Simulation summary

rocksalt indium monoselenide (Fm3̄m, #225) by r2SCAN meta-GGA → N(E) within ~0.4 eV of E_F 0.419 states/eV per atom
KBi2 (Fd-3m), Cs substituting for K, 1 in 8 by LAK (remark: doubtful: the k-mesh, or the interpolation on it, may be too coarse) → N(E) within ~0.4 eV of E_F 0.257 states/eV per atom